First-principles data

Within DFT-PBEsol, a (100)-oriented film of Ag3Sn intermetallic (~9 Å thick ({11-20} of the parent hexagonal lattice), outermost Ag replaced by Pd) is found to have a mean nearest-neighbour (NN) spacing of 2.691 Å, a geometric thickness (center to center of the outermost atoms) of 7.603 Å and a distance from a substituted site to the nearest host atom in the film of 2.513 Å. Within DFT-HSE06, a Ca_Co center in C15 Co2Ti (space group No. 227) (1 out of 16) is found to have a substitution energy E_sub of 3.22 eV. Within v2-sregTM, an Au_Pd center in A15 PdV3 (1 out of 8) is found to have a DOS within ~0.4 eV of E_F of 1.336 states/eV per atom. Within r²SCAN+D3(BJ), ZrSnS2Se2 (space group Cm) is found to have a lattice parameter along the a axis of 13.61 Å, a cell parameter along the b axis of 3.728 Å, a unit-cell parameter c of 6.533 Å, a volumetric mass density of 4.837 g cm⁻³, a mean nearest-neighbour (NN) spacing of 2.600 Å and an angle β between the conventional lattice vectors a and c of 116.5 deg. Hf2FeCu intermetallic (space group No. 225) was studied in PET-OMat-S (machine-learned potential), where its arithmetic mean of the Voigt and Reuss shear moduli equals 44.20 GPa, its VRH-averaged elastic modulus E equals 120.3 GPa, its elastic stiffness c11 equals 192.6 GPa, its elastic stiffness c12 equals 119.3 GPa, its elastic stiffness c44 equals 50.12 GPa and its Poisson's ratio (Voigt–Reuss–Hill average) equals 0.360. Ba substituting for Cs in CsTe (space group Pbam) (6.25% Ba) was studied in DFT-r2SCAN, where its lattice parameter along the a axis equals 6.197 Å, its cell parameter along the b axis equals 11.75 Å, its unit-cell parameter c equals 4.988 Å, its ⟨d_NN⟩ (dopant site, 11-fold coordination) equals 3.917 Å and its relative change in volume per atom equals -1.205 %. CsGeO6I (space group No. 149) was studied in B1WC, where its calculated maximum gap around the Fermi energy equals 4.270 eV and its calculated energy gap between occupied and unoccupied states equals 4.270 eV. ordered MgZr0.25Ti0.75O3 (space group No. 2) was studied in optPBE-vdW (remark: doubtful), where its average electron effective mass equals 1.00 m₀. Within HSE12s, the (100) surface of Ba2YO3F (space group P4/nmm) (10.8 Å film) is found to have a valence band maximum below the vacuum level of 4.60 eV. Within optB88-vdW, LaY2In9 intermetallic (space group No. 123) is found to have a DOS within ~0.4 eV of E_F of 0.446 states/eV per atom. K2HF (space group No. 166) was studied in r²SCAN+D4, where its formation energy per atom equals -1.62 eV per atom. Au substituting for Mo in A15 Mo3Sn (space group Pm-3n) (1 in 24) was studied in DFT-HSE06, where its substitution energy E_sub equals 1.99 eV. Within r²SCAN+D3(BJ), Hf4S3Se4Te (space group Pm) is found to have a lattice parameter along the a axis of 6.457 Å, a cell parameter along the b axis of 3.735 Å and a unit-cell parameter c of 12.43 Å. The (100) surface plane of MgHfBi intermetallic (space group No. 129) (thickness t = 8.7 Å) was studied in DFT-HSE06 (remark: doubtful: it includes the strain energy of another functional's geometry), where its γ_surf equals 1.11 J m-2. B2CS (space group I-42d) was studied in DFT-HSE06, where its calculated E_g^dir equals 2.213 eV and its orientationally averaged effective hole mass (harmonic average) equals 0.326 m₀. Within DFT-r2SCAN, a Li_i^{×} center in Cs2SrMnBr6 (cesium strontium manganese bromide) (space group No. 164) (30 atoms per supercell, pure elements as reference) is found to have a formation energy of 0.49 eV. Fe2Ni3 intermetallic (space group No. 12) was studied in DFT-PBEsol, where its average volume per atom equals 10.7 Å³ per atom. Cu3AsS2Se2 (space group No. 42) was studied in r²SCAN+rVV10+SOC, where its DOS within ~0.4 eV of E_F equals 0.276 states/eV per atom. Within DFT-HSE06, the (110) surface of MgScNi (space group P4/mmm) (9.0 Å film) is found to have a WF of 3.56 eV. Within optB86b-vdW, ScZnIn intermetallic (space group No. 186) (remark: doubtful: it includes the strain energy of another functional's geometry) is found to have a formation energy per atom of -0.41 eV per atom. Within TASK, a (100)-oriented film of CaCuP2 (calcium copper phosphide) (slab thickness of about 10 Å, indexed in the ordered cell, Ca atoms nearest the surface replaced with La) is found to have a WF of 3.87 eV. The (10-10) surface plane of Ta2Co3Sn intermetallic (space group No. 194) (thickness t = 4.3 Å) was studied in DFT-HSE06, where its DOS within ~0.2 eV of E_F equals 0.584 states/eV per atom. Within HSE12s, a v_Rb^{×} center (8-fold site) in Rb3PtO4 (rubidium platinum oxide) (space group No. 139) (cell size N_atoms = 32) (remark: doubtful: the run may have ended in a false, metastable or unconverged electronic or spin state) is found to have a DOS within ~0.4 eV of E_F of 0.451 states/eV per atom. A Cr_Mn^{×} center in MnCr2Se4 (manganese chromium selenide) (space group No. 227) (cell size N_atoms = 28) was studied in DFT-r2SCAN, where its cell spin magnetic moment equals 43 μB and its maximum atom-resolved spin moment equals 4.322 μB. Within DFT-HSE06, Zn substituting for In (site 6 of 6) in In3P2Sb (space group Cm) (1 in 18) is found to have a calculated energy gap between occupied and unoccupied states of 0.000 eV. The (010) surface of Ta3W2Mo2 (space group P-1) (11.9 Å film) was studied in rev-vdW-DF2, where its DOS within ~0.2 eV of E_F equals 0.803 states/eV per atom. Within PET-OMat-S (machine-learned potential), a v_Zn^{×} center (site 1 of 2) in Hf5CuZn4 intermetallic (space group No. 123) (40 atoms per supercell, pure elements as reference) is found to have a formation energy of 1.54 eV. A v_P^{×} center (next to 4 In) in AlIn5P2As4 (space group No. 156) (cell size N_atoms = 48) was studied in DD-r²SCANH (remark: doubtful), where its cell spin magnetic moment equals 0.500 μB and its maximum atom-resolved spin moment equals 0.055 μB. The (110) surface plane of Sc4Te4Se (space group No. 12) (thickness t = 7.5 Å) was studied in SG4 (remark: doubtful: it includes the strain energy of another functional's geometry), where its γ_surf equals 0.98 J m-2. Within r²SCAN+rVV10, the (010) surface plane of sigma-Ni2P2O7 (space group No. 14) (thickness t = 14.7 Å) (remark: not the ground state) is found to have a valence band maximum below the vacuum level of 7.05 eV. The (110) surface of Ru2NiAl2 (space group I4mm) (4.2 Å film) was studied in optB86b-vdW, where its DOS within ~0.2 eV of E_F equals 1.030 states/eV per atom. The (101) surface plane of tetragonal scheelite VBiO4 (thickness t = 4.7 Å) was studied in DFT (LDA), where its valence band maximum below the vacuum level equals 6.89 eV.